Relaxed structures from a DFT study of interstitial O near the interface of amorphous ZrO2 on amorphous Al2O3

They can include metastable forms and reference structures, such as a clean host or a free molecule. Learned potentials proposed many of the starting structures, and made any amorphous part.

A periodic cell (Al52O159Zr40, charge +2), relaxed in r2SCAN:
251
Lattice="11 0 0 0 11 0 0 0 23.5601" pbc="T T T"
Al 7.782 5.699 0.037
O 0.728 4.44 0.154
Zr 0.064 6.498 0.22
Al 3.279 7.041 0.156
Zr 1.107 9.422 0.342
Zr 4.622 2.26 0.458
O 3.778 5.303 0.514
O 2.332 0.081 0.565
O 9.58 3.09 0.587
O 7.117 7.229 0.576
Zr 8.081 1.806 0.858
O 8.809 10.91 0.949
O 10.065 8.234 1.04
Zr 8.019 8.928 1.043
Zr 4.49 9.958 1.124
O 1.685 7.469 1.282
O 4.404 7.694 1.478
O 0.859 1.897 1.63
O 7.425 4.936 1.627
O 6.357 9.861 1.824
Zr 5.351 5.758 1.943
O 4.314 1.028 1.995
O 4.987 3.606 2.046
O 10.216 5.798 2.121
Zr 0.028 3.749 2.204
O 0.76 9.762 2.369
O 6.963 1.486 2.584
Zr 2.066 0.555 2.753
O 3.337 9.818 2.765
O 1.639 4.293 3.089
Zr 10.587 8.077 3.06
O 8.496 8.995 3.105
Zr 2.939 7.878 3.313
Zr 8.301 5.293 3.424
O 3.91 6.086 3.408
O 6.629 6.651 3.412
Zr 5.178 2.309 3.608
O 9.509 3.571 3.616
Zr 7.336 10.708 3.666
O 1.177 7.079 3.947
O 3.287 1.547 4.115
O 9.073 0.722 4.153
O 6.938 3.854 4.223
O 9.345 6.944 4.384
O 0.967 0.723 4.456
O 5.957 9.435 4.487
O 4.41 3.824 4.732
Zr 2.683 4.919 4.66
Zr 7.428 7.874 4.909
Zr 8.361 2.469 5.032
O 10.822 8.959 4.979
O 6.507 1.318 5.124
O 3.374 8.298 5.234
Zr 10.387 10.839 5.51
O 8.341 9.738 5.595
O 1.781 3.347 5.655
O 7.511 5.916 5.712
Zr 2.343 1.369 5.98
Zr 5.819 4.692 6.013
Zr 10.903 7.121 6.039
O 1.585 5.879 6.163
Zr 4.736 9.384 6.205
O 4.16 0.362 6.272
O 10.014 1.935 6.291
O 10.171 5.162 6.298
O 4.14 5.841 6.458
O 7.687 3.411 6.727
O 6.502 8.249 6.697
O 1.295 10.832 6.765
O 4.844 3.209 7.22
Zr 0.711 4.1 7.224
O 1.073 8.06 7.446
Zr 5.731 1.374 7.475
Zr 8.477 5.223 7.556
O 9.322 7.331 7.636
Zr 7.804 9.661 7.589
O 9.905 10.426 7.55
O 7.759 0.779 7.69
Zr 2.855 6.874 7.676
O 1.55 2.299 7.917
O 5.813 10.308 7.943
O 6.409 5.257 7.995
O 3.743 8.707 8.01
Zr 9.517 1.607 8.274
O 9.976 3.727 8.431
Zr 0.725 9.854 8.438
O 1.525 5.434 8.55
O 3.964 0.97 8.828
Zr 5.076 4.191 9.06
O 6.156 2.391 9.257
O 4.084 6.043 9.435
O 10.961 0.713 9.521
O 8.407 9.311 9.51
O 8.584 5.583 9.587
Zr 4.311 10.04 9.562
Zr 2.265 1.766 9.757
O 3.183 3.642 9.805
O 2.179 10.416 9.822
Zr 9.459 7.456 9.898
O 0.049 8.723 10.049
O 8.919 2.189 10.159
O 5.81 8.496 10.178
O 2.273 7.412 10.273
Zr 2.091 5.355 10.506
O 0.763 3.738 10.63
Zr 9.587 4.068 10.642
O 5.851 10.959 10.671
O 5.607 4.044 11.105
O 10.643 6.1 11.091
Zr 4.503 7.257 11.069
Zr 5.689 1.885 11.166
Zr 7.298 9.629 11.2
O 3.754 1.568 11.403
Zr 10.19 0.849 11.465
Zr 1.574 8.978 11.533
O 3.687 9.11 11.454
O 8.458 7.853 11.599
O 1.313 1.45 11.722
O 8.223 0.36 11.97
O 8.258 4.488 12.21
O 3.249 5.961 12.214
O 6.176 6.566 12.248
O 10.19 2.709 12.326
Al 0.892 3.176 12.335
Al 6.52 4.831 12.333
O 10.968 10.131 12.317
Al 2.769 1.248 12.86
Al 10.766 6.339 12.857
O 6.524 2.144 12.999
O 1.135 7.509 13.013
Al 7.568 7.368 13.119
O 0.699 4.833 13.16
O 6.986 9.119 13.184
O 2.154 10.5 13.413
O 2.279 2.963 13.457
Al 8.142 1.336 13.567
O 9.119 6.373 13.731
O 4.296 0.683 13.781
Al 2.72 6.691 13.77
O 9.807 0.705 13.946
O 6.618 4.617 14.106
Al 0.358 10.69 14.063
Al 8.414 4.562 14.164
O 3.59 8.236 14.15
Al 5.666 1.533 14.433
Al 3.627 10.074 14.421
O 8.668 2.832 14.512
Al 1.543 4.218 14.718
O 4.387 5.854 14.687
O 7.047 0.455 14.767
O 6.789 7.379 14.933
Al 6.891 9.674 14.866
O 0.925 1.279 14.957
Al 10.273 2.152 15.058
O 1.935 5.961 15.229
Al 4.923 7.521 15.159
Al 5.37 4.572 15.34
O 10.87 3.88 15.452
O 5.195 9.524 15.483
O 10.908 9.683 15.46
O 5.274 2.744 15.678
O 8.287 9.209 15.868
Al 2.29 1.551 16.017
O 2.457 3.382 16.009
O 8.472 5.236 15.985
O 3.186 10.989 15.952
Al 8.256 7.329 16.073
O 10.043 7.065 16.459
O 9.822 1.29 16.556
Al 10.299 5.196 16.6
Al 9.396 10.479 16.556
Al 0.084 8.471 16.735
O 4.231 7.326 16.825
Al 2.474 6.353 16.943
O 5.852 4.896 17.067
Al 4.386 10.338 17.156
Al 5.631 2.374 17.448
O 1.623 7.895 17.435
Al 7.618 4.776 17.501
O 0.883 5.294 17.51
O 7.339 7.159 17.632
O 5.48 0.658 17.651
O 2.274 1.819 17.746
O 7.377 2.916 17.655
O 8.123 0.122 17.836
Al 8.704 1.769 17.784
Al 2.084 3.704 17.773
O 10.33 9.679 17.863
Al 5.572 7.589 17.968
O 3.22 5.139 18.08
O 9.63 4.449 18.163
O 5.469 9.303 18.171
O 2.92 10.159 18.372
O 4.581 3.106 18.684
Al 4.914 4.926 18.658
Al 6.768 10.415 18.716
Al 2.111 8.704 18.942
Al 2.228 0.64 18.985
Al 0.106 5.076 19.247
O 7.594 5.239 19.243
O 1.076 3.499 19.256
O 5.252 6.568 19.322
O 9.366 2.128 19.419
Al 8.013 7.105 19.408
O 7.656 9.008 19.535
Al 10.529 10.325 19.514
O 0.607 0.743 19.598
O 9.737 6.876 19.687
Al 8.705 3.957 19.779
O 0.645 9.015 19.898
O 6.685 0.479 20.247
O 3.196 1.49 20.233
Al 0.113 2.387 20.248
O 1.093 6.208 20.19
O 3.008 7.861 20.167
Al 4.052 3.161 20.481
O 5.324 4.478 20.506
Al 8.242 1.294 20.705
Al 0.015 7.551 20.657
O 9.404 10.841 20.739
O 7.667 3.029 20.849
O 10.186 4.148 20.772
Al 2.693 6.201 20.979
O 2.826 10.311 21.036
Al 5.76 6.125 21.137
O 7.185 7.158 21.058
Al 7.141 8.896 21.218
O 2.94 4.382 21.263
O 3.449 0.504 21.375
O 5.451 9.538 21.403
Al 3.881 8.705 21.477
Al 5.434 0.41 21.553
O 5.064 2.265 21.663
Al 6.369 3.527 21.863
O 4.336 6.922 21.929
O 0.324 2.35 22.058
O 0.122 8.015 22.357
O 8.346 1.212 22.455
O 6.526 5.152 22.512
O 8.167 9.379 22.546
Al 10.32 3.819 22.643
O 1.985 6.254 22.646
Al 9.341 10.755 22.618
O 9.426 5.471 22.957
O 0.069 10.931 23.041
Al 2.483 4.454 23.069
O 3.159 8.827 23.151
O 5.23 0.332 23.3
Al 1.222 1.448 23.44
O 2.732 2.678 23.37
O 6.555 2.803 23.535

A periodic cell (Al52O159Zr40, charge +2), relaxed in r2SCAN:
251
Lattice="11 0 0 0 11 0 0 0 23.5601" pbc="T T T"
Al 7.776 5.694 0.047
O 0.716 4.43 0.147
Al 3.266 7.032 0.15
Zr 0.057 6.489 0.221
Zr 4.594 2.262 0.447
Zr 1.092 9.409 0.358
O 3.762 5.29 0.51
O 2.313 0.07 0.582
O 9.558 3.072 0.571
O 7.117 7.225 0.583
Zr 8.061 1.792 0.866
O 8.818 10.906 0.961
O 10.069 8.229 1.052
Zr 8.017 8.924 1.051
Zr 4.469 9.96 1.106
O 1.679 7.452 1.281
O 4.392 7.692 1.463
O 0.847 1.891 1.623
O 7.415 4.928 1.634
O 6.348 9.878 1.794
Zr 5.338 5.751 1.938
O 4.308 1.034 1.988
O 4.972 3.609 2.049
O 10.204 5.788 2.12
Zr 0.013 3.738 2.2
O 0.764 9.74 2.388
O 6.956 1.487 2.595
Zr 2.056 0.551 2.753
O 3.337 9.82 2.76
O 1.619 4.283 3.089
Zr 10.582 8.056 3.07
O 8.479 8.986 3.109
Zr 2.928 7.88 3.304
Zr 8.286 5.283 3.431
O 3.894 6.087 3.4
O 6.613 6.641 3.415
Zr 5.164 2.315 3.606
O 9.493 3.559 3.612
Zr 7.322 10.703 3.667
O 1.175 7.06 3.946
O 3.276 1.547 4.111
O 9.061 0.712 4.156
O 6.923 3.847 4.229
O 9.334 6.934 4.388
O 0.954 0.721 4.455
O 5.947 9.428 4.48
O 4.392 3.83 4.731
Zr 2.662 4.927 4.655
Zr 7.415 7.867 4.908
Zr 8.348 2.459 5.034
O 10.813 8.947 4.985
O 6.495 1.312 5.131
O 3.361 8.305 5.223
Zr 10.378 10.832 5.51
O 8.331 9.73 5.597
O 1.771 3.349 5.654
O 7.502 5.909 5.714
Zr 2.332 1.369 5.976
Zr 5.801 4.694 6.015
Zr 10.887 7.118 6.055
O 1.575 5.879 6.172
Zr 4.723 9.382 6.2
O 4.149 0.36 6.267
O 10.004 1.925 6.292
O 10.161 5.154 6.3
O 4.13 5.848 6.461
O 7.68 3.402 6.732
O 6.489 8.245 6.695
O 1.287 10.83 6.764
O 4.835 3.209 7.22
Zr 0.705 4.097 7.228
Zr 5.724 1.372 7.468
O 1.064 8.058 7.455
Zr 8.467 5.213 7.557
O 9.317 7.326 7.636
Zr 7.793 9.656 7.589
O 9.897 10.42 7.551
O 7.75 0.773 7.692
Zr 2.845 6.872 7.687
O 1.548 2.297 7.916
O 5.804 10.306 7.937
O 6.401 5.254 7.997
O 3.736 8.706 8.009
Zr 9.506 1.602 8.274
O 9.97 3.72 8.432
Zr 0.72 9.856 8.439
O 1.519 5.429 8.557
O 3.96 0.967 8.821
Zr 5.071 4.186 9.064
O 6.152 2.389 9.254
O 4.082 6.039 9.44
O 10.954 0.711 9.52
O 8.403 9.305 9.508
O 8.583 5.579 9.588
Zr 4.311 10.039 9.559
Zr 2.269 1.765 9.753
O 3.178 3.642 9.813
O 2.177 10.415 9.822
Zr 9.458 7.454 9.9
O 0.044 8.727 10.053
O 8.914 2.187 10.163
O 5.811 8.495 10.176
O 2.268 7.411 10.267
Zr 2.086 5.358 10.514
O 0.756 3.74 10.632
Zr 9.586 4.065 10.643
O 5.857 10.958 10.662
O 5.61 4.042 11.107
O 10.645 6.103 11.091
Zr 4.507 7.254 11.068
Zr 5.701 1.883 11.165
Zr 7.3 9.627 11.201
O 3.764 1.559 11.395
O 3.688 9.107 11.449
Zr 10.194 0.845 11.465
Zr 1.576 8.979 11.53
O 8.46 7.854 11.603
O 1.319 1.45 11.716
O 8.229 0.356 11.975
O 8.262 4.488 12.213
O 3.251 5.971 12.219
O 6.18 6.565 12.248
O 10.193 2.703 12.33
Al 0.895 3.174 12.334
Al 6.523 4.83 12.335
O 10.975 10.134 12.323
Al 2.777 1.248 12.85
Al 10.77 6.344 12.857
O 6.536 2.147 12.999
O 1.138 7.515 13.013
Al 7.57 7.37 13.123
O 0.707 4.838 13.155
O 6.982 9.12 13.185
O 2.289 2.967 13.446
O 2.164 10.504 13.414
Al 8.153 1.338 13.572
O 9.125 6.374 13.732
O 4.304 0.69 13.779
Al 2.727 6.707 13.775
O 9.812 0.701 13.959
O 6.621 4.618 14.109
Al 0.369 10.693 14.068
Al 8.419 4.565 14.164
O 3.599 8.248 14.155
Al 5.676 1.537 14.431
Al 3.638 10.081 14.427
O 8.68 2.836 14.517
Al 1.555 4.238 14.709
O 4.392 5.866 14.691
O 7.055 0.459 14.769
O 0.937 1.291 14.944
O 6.8 7.379 14.934
Al 6.899 9.679 14.869
Al 10.284 2.156 15.063
O 1.937 5.985 15.235
Al 4.934 7.531 15.165
Al 5.367 4.576 15.339
O 10.888 3.885 15.454
O 5.207 9.526 15.495
O 10.93 9.688 15.473
O 5.278 2.746 15.674
O 8.304 9.211 15.858
O 3.197 0.003 15.952
Al 2.317 1.58 15.977
O 2.493 3.415 15.982
O 8.485 5.24 15.985
Al 8.267 7.335 16.076
O 10.057 7.068 16.465
O 9.84 1.29 16.562
Al 10.314 5.2 16.601
Al 9.415 10.476 16.554
O 4.241 7.337 16.831
Al 0.104 8.472 16.75
Al 2.494 6.374 16.953
O 5.864 4.892 17.063
Al 4.379 10.354 17.176
Al 5.64 2.376 17.442
Al 7.628 4.755 17.486
O 0.902 5.296 17.511
O 1.639 7.908 17.469
O 5.487 0.663 17.646
O 7.387 2.908 17.643
O 7.341 7.182 17.631
O 2.269 1.858 17.698
O 8.135 0.111 17.828
Al 8.711 1.76 17.783
Al 2.094 3.727 17.752
O 10.335 9.671 17.874
Al 5.575 7.602 17.98
O 3.241 5.144 18.075
O 9.655 4.447 18.162
O 5.455 9.316 18.205
O 2.884 10.209 18.385
O 4.6 3.1 18.691
Al 4.934 4.925 18.659
Al 6.785 10.412 18.723
Al 2.193 0.715 18.949
Al 2.119 8.741 18.982
Al 0.129 5.08 19.248
O 7.605 5.23 19.22
O 1.108 3.496 19.261
O 5.267 6.567 19.327
O 9.357 2.144 19.419
Al 8.026 7.097 19.395
O 7.677 9.003 19.545
Al 10.527 10.33 19.519
O 0.579 0.766 19.563
O 9.75 6.874 19.68
Al 8.723 3.97 19.78
O 0.65 9.037 19.935
O 6.723 0.499 20.222
Al 0.104 2.402 20.243
O 1.113 6.226 20.177
O 3.041 7.876 20.172
O 3.054 1.537 20.339
O 3.876 0.323 20.548
Al 4.065 3.167 20.481
O 5.349 4.476 20.507
Al 8.256 1.306 20.718
Al 0.021 7.553 20.66
O 10.213 4.166 20.759
O 9.421 10.868 20.754
O 7.728 3.058 20.914
Al 2.71 6.218 20.975
Al 5.768 6.123 21.146
O 7.214 7.125 21.054
O 3.003 10.382 21.141
Al 7.19 8.86 21.234
O 2.954 4.389 21.254
Al 3.925 8.717 21.493
O 5.529 9.514 21.456
Al 5.507 0.416 21.551
O 5.081 2.261 21.643
Al 6.376 3.527 21.877
O 4.347 6.921 21.939
O 0.283 2.339 22.053
O 0.113 8.002 22.364
O 8.237 1.136 22.469
O 6.506 5.151 22.537
Al 10.304 3.818 22.638
O 1.979 6.244 22.636
O 8.232 9.328 22.552
Al 9.336 10.745 22.627
O 9.414 5.463 22.956
O 0.065 10.921 23.041
Al 2.469 4.449 23.054
O 3.124 8.813 23.136
O 5.13 0.341 23.263
O 2.708 2.665 23.342
Al 1.206 1.433 23.429
O 6.532 2.793 23.548

A periodic cell (Al52O159Zr40, charge +1, net moment 1 μB), relaxed in r2SCAN:
251
Lattice="11 0 0 0 11 0 0 0 23.5601" pbc="T T T"
O 0.698 4.473 0.158
Zr 0.015 6.518 0.193
Al 3.212 7.08 0.249
Zr 4.614 2.219 0.424
Zr 1.085 9.442 0.373
O 9.563 3.053 0.511
O 7.085 7.231 0.535
O 2.326 0.1 0.583
O 3.72 5.365 0.603
Zr 8.085 1.754 0.82
O 8.835 10.872 0.961
O 10.076 8.24 1.062
Zr 8.025 8.912 1.061
Zr 4.482 9.964 1.132
O 1.654 7.504 1.327
O 4.386 7.733 1.52
O 7.413 4.951 1.608
O 0.849 1.911 1.653
O 6.366 9.89 1.795
Zr 5.346 5.755 1.935
O 4.351 1.019 1.996
O 4.985 3.609 2.018
O 10.186 5.809 2.12
Zr 0.006 3.765 2.17
O 0.734 9.798 2.384
O 6.995 1.497 2.577
Zr 2.063 0.571 2.773
O 3.317 9.835 2.784
O 1.603 4.305 3.089
Zr 10.613 8.067 3.069
O 8.491 8.989 3.115
Zr 8.299 5.307 3.4
O 3.923 6.097 3.43
O 6.64 6.67 3.395
Zr 2.962 7.894 3.352
Zr 5.191 2.33 3.585
O 9.496 3.575 3.589
Zr 7.343 10.72 3.66
O 1.198 7.077 3.963
O 9.085 0.721 4.147
O 3.298 1.557 4.115
O 6.929 3.863 4.204
O 9.356 6.948 4.386
O 0.974 0.735 4.472
O 5.959 9.443 4.482
Zr 2.668 4.925 4.648
O 4.405 3.834 4.716
Zr 7.438 7.883 4.904
Zr 8.363 2.473 5.012
O 10.833 8.962 4.983
O 6.518 1.321 5.107
O 3.383 8.303 5.271
Zr 10.391 10.844 5.515
O 8.349 9.747 5.597
O 1.787 3.354 5.66
O 7.511 5.925 5.697
Zr 2.352 1.379 5.991
Zr 5.82 4.696 5.997
Zr 10.903 7.13 6.056
O 1.591 5.885 6.168
Zr 4.754 9.402 6.22
O 4.166 0.377 6.286
O 10.008 1.935 6.282
O 10.18 5.165 6.296
O 4.146 5.841 6.467
O 7.687 3.423 6.705
O 6.511 8.262 6.697
O 1.302 10.842 6.774
O 4.849 3.217 7.206
Zr 0.723 4.112 7.234
Zr 5.741 1.39 7.491
Zr 8.481 5.231 7.544
O 1.081 8.07 7.451
O 9.329 7.341 7.621
Zr 7.812 9.673 7.593
O 9.912 10.432 7.556
O 7.767 0.788 7.695
Zr 2.866 6.888 7.673
O 1.553 2.305 7.923
O 5.82 10.32 7.947
O 6.418 5.27 7.978
O 3.748 8.724 8.016
Zr 9.534 1.608 8.274
O 9.983 3.731 8.423
Zr 0.736 9.864 8.455
O 1.533 5.45 8.553
O 3.982 0.997 8.858
Zr 5.075 4.216 9.044
O 6.169 2.421 9.248
O 4.088 6.064 9.431
O 10.972 0.72 9.526
O 8.405 9.311 9.509
O 8.595 5.598 9.569
Zr 4.309 10.055 9.575
Zr 2.252 1.782 9.783
O 3.196 3.65 9.794
O 2.185 10.437 9.826
Zr 9.461 7.462 9.912
O 8.927 2.19 10.144
O 0.055 8.723 10.051
O 5.802 8.515 10.176
O 2.279 7.422 10.294
Zr 2.1 5.363 10.514
O 0.792 3.731 10.63
Zr 9.595 4.073 10.634
O 5.843 10.978 10.681
Zr 5.652 1.91 11.15
O 5.595 4.069 11.084
O 10.654 6.093 11.09
Zr 4.495 7.277 11.078
Zr 7.292 9.64 11.204
O 3.726 1.581 11.434
Zr 10.177 0.864 11.48
O 3.685 9.131 11.46
O 8.462 7.866 11.605
Zr 1.567 8.978 11.57
O 1.294 1.455 11.743
O 8.203 0.378 11.954
O 8.251 4.489 12.162
O 3.263 5.945 12.209
O 6.181 6.586 12.22
O 10.182 2.744 12.296
Al 6.525 4.853 12.301
O 10.944 10.123 12.311
Al 0.889 3.191 12.353
Al 2.745 1.247 12.896
Al 10.782 6.323 12.865
O 6.483 2.156 12.974
O 1.145 7.497 13.016
Al 7.563 7.376 13.13
O 0.711 4.827 13.175
O 6.976 9.13 13.179
O 2.125 10.49 13.396
Al 8.117 1.367 13.546
O 2.254 2.947 13.496
O 9.124 6.353 13.697
O 4.248 0.684 13.832
Al 2.761 6.647 13.796
O 9.808 0.75 13.878
O 6.628 4.656 14.067
O 3.578 8.229 14.137
Al 0.327 10.695 14.064
Al 8.418 4.589 14.153
Al 5.628 1.559 14.427
Al 3.591 10.047 14.43
O 8.655 2.856 14.476
O 7.028 0.492 14.739
O 4.391 5.899 14.672
Al 1.543 4.165 14.787
O 6.785 7.357 14.918
Al 6.871 9.719 14.854
O 0.882 1.257 14.994
Al 10.242 2.164 15.072
O 1.947 5.913 15.234
Al 4.922 7.566 15.182
Al 5.397 4.64 15.315
O 10.854 3.884 15.461
O 5.194 9.527 15.459
O 10.856 9.693 15.451
O 5.223 2.839 15.585
O 8.256 9.207 15.828
O 8.447 5.248 15.969
O 3.065 10.834 15.955
Al 2.228 1.425 16.099
O 2.438 3.284 16.081
Al 8.221 7.344 16.083
O 9.994 7.124 16.41
O 9.697 1.261 16.5
Al 9.363 10.454 16.543
Al 10.272 5.233 16.595
Al 0.069 8.497 16.748
O 4.287 7.395 16.846
Al 2.313 6.341 16.974
O 5.855 4.914 17.066
Al 4.34 10.33 17.179
Al 5.512 2.428 17.346
O 1.644 7.982 17.411
O 5.292 0.754 17.477
O 7.259 2.879 17.533
Al 7.646 4.691 17.494
O 0.755 5.559 17.514
Al 8.54 1.697 17.721
O 7.349 7.175 17.663
O 8.03 0.025 17.755
O 2.408 1.661 17.802
Al 2.494 3.494 17.883
O 10.322 9.716 17.874
O 3.205 5.218 18.041
Al 5.598 7.628 17.994
O 9.611 4.417 18.101
O 5.522 9.356 18.209
O 2.95 10.155 18.441
O 4.369 3.168 18.578
Al 4.891 4.976 18.629
Al 6.908 10.26 18.827
Al 2.139 8.714 18.962
O 1.171 3.617 19.1
Al 2.476 0.688 19.232
Al 0.153 5.12 19.189
O 7.63 5.137 19.241
O 9.155 2.084 19.298
O 5.288 6.579 19.35
Al 8.045 6.976 19.415
Al 10.623 10.405 19.502
O 0.723 0.755 19.625
O 7.73 8.886 19.632
O 9.777 6.835 19.665
Al 8.835 3.861 19.756
O 0.672 9.037 19.909
O 6.771 0.455 20.194
O 1.143 6.261 20.188
O 3.069 7.917 20.221
O 4.055 0.107 20.421
O 2.637 2.024 20.444
Al 0.858 2.42 20.377
O 5.339 4.405 20.433
Al 3.951 3.178 20.557
Al 0.023 7.57 20.638
Al 8.314 1.295 20.691
O 10.311 4.187 20.724
O 9.471 10.848 20.74
Al 2.696 6.269 21.038
O 7.877 3.074 21.055
Al 5.756 6.046 21.133
O 7.256 6.988 21.103
O 3.18 10.317 21.052
Al 7.261 8.715 21.319
O 2.982 4.495 21.363
Al 5.57 0.341 21.522
O 5.086 2.203 21.581
Al 4.032 8.629 21.561
O 5.637 9.412 21.554
Al 6.394 3.46 21.837
O 4.369 6.878 21.959
O 0.391 2.392 22.117
O 8.157 1.004 22.449
O 0.098 8.035 22.352
Al 10.302 3.828 22.564
O 6.418 5.074 22.554
O 8.345 9.229 22.569
Al 9.364 10.699 22.585
O 1.961 6.314 22.698
O 9.392 5.476 22.941
O 0.075 10.952 23.049
Al 2.471 4.507 23.131
O 5.085 0.295 23.223
O 3.153 8.831 23.156
O 2.74 2.73 23.425
Al 1.231 1.475 23.475
O 6.532 2.732 23.525
Al 7.731 5.688 23.547
